PET-MAD-S 1.6 (machine-learned potential) run on In3AuPd5 (space group P6_3/mcm), point defect Zn_Pd (14-fold site), 1 in every 20 substituted finished: substitutional energy = 0.3 eV
DFT-PBEsol run on KUO3 (space group Pm-3m), Ti substituting for U, 1 in 7 finished: total magnetization of the cell = 5 μ_B, highest spin moment of any atom = 0.703 μ_B
DFT (LDA) run on PbCdBr2I2 (space group C2/m), sheet, 3 layers finished: computed band gap Eg = 2.3 eV
DFT-HSE06 run on 2H-Au (remark: doubtful) finished: DOS within ~0.4 eV of EF = 0.297 states/eV per atom
DFT-HSE06 run on Mg5Al9 (space group R-3m), Zn substituting for Al (site 1 of 3), 1 in 36 finished: substitutional energy = -0.1 eV
DFT-HSE06 run on ZnSiO3 (space group Pnc2), (010) surface, 14.4 Å film finished: computed band gap Eg = 4.7 eV
PBEsol+DMFT run on AlMn, (100) slab, thickness ≈ 8 Å, indices referred to the ordered cell, Ga substituted for the outermost Al finished: largest paramagnetic-state d-shell local moment at long times = 2.946 μ_B, maximum instantaneous local moment of a d shell = 3.248 μ_B
DFT (LDA) run on Mg2HgSe2Te (space group Cmc21) finished: orientationally averaged effective hole mass (harmonic average) = 0.325 m0